{"compound": "W substituting for Al at the Σ3 (112)[1-10] symmetric tilt grain boundary in RuAl with the CsCl structure", "system": "solute coverage of one atom per 0.87 nm²", "method": "RPBE", "remark": "not checked against measurements", "segregation energy from a substitutional site in bulk RuAl (negative if bound) (most stable site) [eV]": -0.30}